Calculated properties

Within r2SCAN, the (010) surface of monoclinic Sr$_2$P$_2$S$_6$ (P2$_1$/c) (terminated by S over S, from the bulk band edges) is found to have an ionization potential (IP) of 6.43 eV.
Within HSE06, the (112) surface of Ti2Pt2AlSb (I-42d) (ending in AlSb over Pt, from the bulk band edges) is found to have an ionization potential (IP) of 5.18 eV.
Within HSE06, the (10-12) surface of trigonal SrAg$_2$Te$_2$ (P-3m1) (terminated by Te over Ag, from the bulk band edges) is found to have an ionization potential (IP) of 4.99 eV.
Within HSE06, the (20-1) surface of beta-GaAlO$_3$ (terminated by Ga over O, from the bulk band edges) is found to have an ionization potential (IP) of 9.02 eV.